Calculated properties

Formula; Space group; Case; Functional; Remark; Result
PbSnAg2Te4; Fmm2; in the Ag2SnGeTe4 lattice; vdW-DF2; -; calculated Eg 0.00 eV
In2GaS; Cmcm; -1% biaxial strain in the (010) plane; PET-OMAD-S (machine-learned potential); -; mean atomic volume 21.8 Å3/atom
ZrVCrN3; P3m1; (0001) biaxial strain, ε = +1.5%; OFR2; doubtful; "near-Fermi-level density of states (DOS, window half-width ≈ 0.2 eV) 0.587 states/eV per atom; spin polarisation in the vicinity of the Fermi level -36.16 %; largest single-site spin moment (m_max) 2.439 Bohr magnetons"
Cu2GeTe3 (copper germanium telluride); Cm; -; r2SCAN meta-GGA; -; mean atomic volume 27.0 Å3/atom
In2SrBaSb2; P-3m1; in the BaSrAg2Sb2 lattice; r2SCAN meta-GGA; -; "mean nearest-neighbour (NN) spacing 3.080 Å; average of the 3 shortest interatomic distances from the In site 2.987 Å"
AlAuIn5N7; R3m; in the In5GaAlN7 lattice; r2SCAN meta-GGA; -; "mean nearest-neighbour (NN) spacing 2.244 Å; average of the 6 shortest interatomic distances from the Au site 2.296 Å"
Cu5Mn3; P2/m; -; DFT (PBEsol); -; mean atomic volume 11.8 Å3/atom
Ni5Co2Fe5; C2/m; [010]–[001] shear strain: +3.38%; EAM (force field); -; "E_strain 4.055 meV per atom; shear stress τ 3.408 GPa"
Cu3Au-type Mn3Ge; -; -; RPA@PBEsol; doubtful: it includes the strain energy of another functional's geometry; formation energy per atom -0.07 eV per atom
C6H14N8NiO2; P21/c; under 4 GPa; rev-vdW-DF2; -; effective mass of electrons 1.52 m_0
Cd3SeTe2; I4/mmm; -; DFT (PBEsol); -; mean atomic volume 25.6 Å3/atom
Sn2HgCa4; R-3m; -; DFT-LDA; -; formation energy per atom -0.74 eV per atom
Ti2NbZr3Ge4; Amm2; (100) biaxial strain, ε = +1.6%; PET-MAD-S 1.6 (machine-learned potential); -; "E_strain 6.623 meV per atom; mean biaxial stress (tension positive) 3.580 GPa"
BeHg3CdSe5; Imm2; -; PET-MAD-S 1.6 (machine-learned potential); -; lowest zone-centre optic mode frequency (negative when imaginary) 11.10 cm^-1
SnPb2S3; Immm; initial space group Imm2; DFT-LDA; -; "GH 37.42 GPa; Young's modulus (Voigt–Reuss–Hill average) 94.19 GPa; relative energy E_rel (reference: Immm structure) 0.00 meV per atom; Poisson's ratio (Hill) 0.259; longitudinal wave velocity of the polycrystalline aggregate 3.980 km s⁻¹; aggregate shear-wave velocity VS 2.271 km s⁻¹"
BaVF6; R-3m; -; PBEsol+SOC; -; total magnetic moment per atom 0.12 Bohr magnetons per atom